HSE12+SOC predicts that ScNiAl4 in P21/m has a density of states within about 0.4 eV of the Fermi energy of 0.231 states/eV per atom.
N12 predicts that neutral antisite Se on the S sublattice (SeS) (site 2 of 5) in TaW₃S₅Se₃ in P1 (24-site supercell) has a density of states within about 0.4 eV of the Fermi energy of 0.246 states/eV per atom.
r2SCAN gives Li substituting for Ag (LiAg) in Ag₄In in I4/m (3.12% Li-doped) (remark: doubtful) a density of states within about 0.4 eV of the Fermi energy of 0.252 states/eV per atom.
r2SCAN gives a neutral vacancy on the Nb sublattice (VNb) (site 5 of 5) in Nb₁₁W in Immm (36-site supercell) a density of states within about 0.4 eV of the Fermi energy of 1.220 states/eV per atom.
WC gives La₂Pt₂GaGe₅ in Amm2 a density of states within about 0.4 eV of the Fermi energy of 0.324 states/eV per atom.
BEEF-vdW predicts that Pt substituting for Au (PtAu) in SrCaAuSi₃ in Fmmm (1 of 4 replaced) has a density of states within about 0.4 eV of the Fermi energy of 0.274 states/eV per atom.
r2SCAN predicts that neutral antisite Ag on the Zr sublattice (AgZr) (13-fold site) in Zr₃AgZn₂ in P4/mmm (24-site supercell) has a density of states within about 0.4 eV of the Fermi energy of 0.713 states/eV per atom.
PBEsol gives ordered Co₂Si₀.₇₅Ge₀.₂₅ in Pm a density of states within about 0.4 eV of the Fermi energy of 1.034 states/eV per atom, an electron spin polarization in an energy window around E_F of -5.55 %, a largest on-site spin moment of 0.342 μ_B and an E_mix (ref. Co₂Si and Co₂Ge, both Pnma) of 5.333 meV per atom.
r2SCAN gives NbIr3Al2 in P4/mmm a density of states within about 0.4 eV of the Fermi energy of 0.311 states/eV per atom.
r2SCAN predicts that neutral antisite Mg on the Ga sublattice (MgGa) in Mg₃Y₃PdGa₂ in P31m (27-site supercell) has a density of states within about 0.4 eV of the Fermi energy of 0.686 states/eV per atom.
r2SCAN predicts that a neutral vacancy on the Fe sublattice (VFe) (14-fold site) in Ti₃Fe₄Ga in P4/mmm (32-site supercell) (remark: doubtful: a label or description may not fit the structure that was computed) has a density of states within about 0.4 eV of the Fermi energy of 0.622 states/eV per atom.
HSE06 predicts that Ca₃AlO in Pm3̄m has a density of states within about 0.4 eV of the Fermi energy of 0.408 states/eV per atom.
PBEsol gives Y substituting for Sr in SrAg2Si2 in I4/mmm (1 in 5) a density of states within about 0.4 eV of the Fermi energy of 0.296 states/eV per atom.
HSE06 gives CSn₂Pb in Pmn2₁ a density of states within about 0.4 eV of the Fermi energy of 0.346 states/eV per atom.
LDA predicts that Cd substituting for Cu (CdCu) (site 1 of 4) in Pt₄PdCu₇ in P3̄m1 (14.3% Cd-doped) has a density of states within about 0.4 eV of the Fermi energy of 0.447 states/eV per atom.
PBEsol gives Ta₄Nb₂C₃ in P31m a density of states within about 0.4 eV of the Fermi energy of 0.338 states/eV per atom.
rev-vdW-DF2 predicts that a neutral vacancy on the Se sublattice (VSe) (site 3 of 6) in ordered Zr₀.₅Ti₀.₅Se₁.₅Te₀.₅ in Pm (24-site supercell) has a density of states within about 0.4 eV of the Fermi energy of 0.554 states/eV per atom.
r2SCAN+SOC gives a neutral La vacancy in CsCl-type LaTl in Pm-3m (32-atom cell) a density of states within about 0.4 eV of the Fermi energy of 0.801 states/eV per atom.
LDA predicts that a neutral vacancy on the Au sublattice (VAu) (site 2 of 2) in ordered Zr₁.₅Ti₁.₅Au in Pmm2 (32-site supercell) has a density of states within about 0.4 eV of the Fermi energy of 1.211 states/eV per atom.
HSEsol gives W substituting for Y (WY) in Ca₃LaY₃Te₈ in R3̄m (1 of 6 replaced) a density of states within about 0.4 eV of the Fermi energy of 0.278 states/eV per atom.
PBEsol gives Mg₄Ag₄Zn₇Ga in C2 (long dopant–dopant distance) a density of states within about 0.4 eV of the Fermi energy of 0.290 states/eV per atom.
r2SCAN+rVV10 gives ordered ScZr₀.₅Ti₁.₅NbC₄ in C2/m a density of states within about 0.4 eV of the Fermi energy of 0.161 states/eV per atom and an E_mix (ref. ScZr₂NbC₄ and ScTi₂NbC₄, both Imma) of 26.36 meV per atom.
PBEsol predicts that a neutral Ta vacancy (site 2 of 3) in Ta5NbC6 in P-3m1 (48-atom cell) has a density of states within about 0.4 eV of the Fermi energy of 0.303 states/eV per atom.
LDA predicts that Heusler FeCo₂Ga has a density of states within about 0.4 eV of the Fermi energy of 0.601 states/eV per atom, an electron spin polarization in an energy window around E_F of -25.57 % and a largest on-site spin moment of 2.696 μ_B.
r2SCAN predicts that F substituting for O (FO) in Zr₃C₂O in C2/m (1 of 6 replaced) has a density of states within about 0.4 eV of the Fermi energy of 0.259 states/eV per atom.
r2SCAN+rVV10 gives BaLaRu2Ge2 in P4mm a density of states within about 0.4 eV of the Fermi energy of 0.615 states/eV per atom.
vdW-DF2 gives VMoPd in P4/nmm a density of states within about 0.4 eV of the Fermi energy of 1.036 states/eV per atom.
BEEF-vdW predicts that Co substituting for Pt in ZrPtIn in F-43m (1 in 8) (remark: doubtful: the average over energy may be far from the value at the Fermi level itself, and can even change the other way) has a density of states within about 0.4 eV of the Fermi energy of 1.235 states/eV per atom.
HSE06 gives Ag substituting for Ta in Ta3Sn in Pm-3n (1 in 24) a density of states within about 0.4 eV of the Fermi energy of 0.604 states/eV per atom.
HSE06 gives Cr substituting for Mo (CrMo) (next to 6 Se) in NbMo₃Se₄Te₄ in P3m1 (1 of 9 replaced) (remark: doubtful: the cells may be in different spin or electronic states, so their differences needn't come from the stated change) a density of states within about 0.4 eV of the Fermi energy of 0.165 states/eV per atom, an electron spin polarization in an energy window around E_F of -12.00 % and a net spin magnetization integrated over the cell of 2.617 μ_B.
r2SCAN+SOC gives a neutral Ag-on-Cu antisite in AgCu2 in Fd-3m (48-atom cell) a density of states within about 0.4 eV of the Fermi energy of 0.276 states/eV per atom.
r2SCAN+rVV10 gives Ge substituting for Al (GeAl) in WCrFeAl in F4̄3m (1 of 8 replaced) (remark: doubtful: the cells may be in different spin or electronic states, so their differences needn't come from the stated change) a density of states within about 0.4 eV of the Fermi energy of 0.550 states/eV per atom, an electron spin polarization in an energy window around E_F of -15.74 % and a largest on-site spin moment of 2.797 μ_B.